DFT results

Formula  Space group  Method  Ti quadrupolar coupling constant CQ (absolute value) [MHz]  Ti NQR frequency ν_NQR (highest line) [MHz]  zz component of the Rh electric-field-gradient tensor in its principal axis system [×10²¹ V/m²]  Rh-site field-gradient asymmetry parameter  zz component of the P electric-field-gradient tensor in its principal axis system [×10²¹ V/m²]  P-site field-gradient asymmetry parameter
BaP2RhTi  I-4m2, #119  DFT-r2SCAN  25.5  5.47  4.65  0.00  4.81  0.66